{"compound": "beta-silicon nitride", "space_group": "P6₃/m, #176", "system": "Y_Si, charge +1, spin 1, about Cs symmetry, nucleus: N with 2 Si at 1.68 Å and 1 Y at 2.20 Å, 3.0 Å from the atom with the most spin", "method": "PBEsol on HSE06 geometries", "¹⁴N Fermi contact hyperfine constant [MHz]": 4.22, "nitrogen-14 anisotropic hyperfine parameter (A∥ − a)/2 [MHz]": 1.18, "¹⁴N nuclear quadrupole coupling constant [MHz]": 1.44, "spin density integrated over the atom's Voronoi cell [electrons]": 0.046}
{"compound": "wurtzite gallium nitride", "system": "(Nᵢ–Nᵢ) defect complex, charge +1, spin 1/2, about C1 symmetry, nucleus: N with 1 N at 1.39 Å and 3 Ga at 1.95 to 2.05 Å, 1.39 Å from the atom with the most spin", "method": "r2SCAN on HSE06 geometries", "remark": "in a test radical the isotropic part was over 25% off the all-electron value", "¹⁴N Fermi contact hyperfine constant [MHz]": 7.66, "nitrogen-14 anisotropic hyperfine parameter (A∥ − a)/2 [MHz]": 3.18}
{"compound": "wurtzite aluminum nitride", "space_group": "P6₃mc, #186", "system": "V_Al, charge -2, spin 1/2, about Cs symmetry, nucleus: N with 3 Al at 1.87 to 1.88 Å, with the most spin", "method": "HSE06", "¹⁴N Fermi contact hyperfine constant [MHz]": 29.9, "nitrogen-14 anisotropic hyperfine parameter (A∥ − a)/2 [MHz]": 37.0, "¹⁴N nuclear quadrupole coupling constant [MHz]": 5.37, "EFG asymmetry parameter η": 0.03, "spin density integrated over the atom's Voronoi cell [electrons]": 0.815, "s-orbital spin population in the atom's PAW sphere [electrons]": 0.021}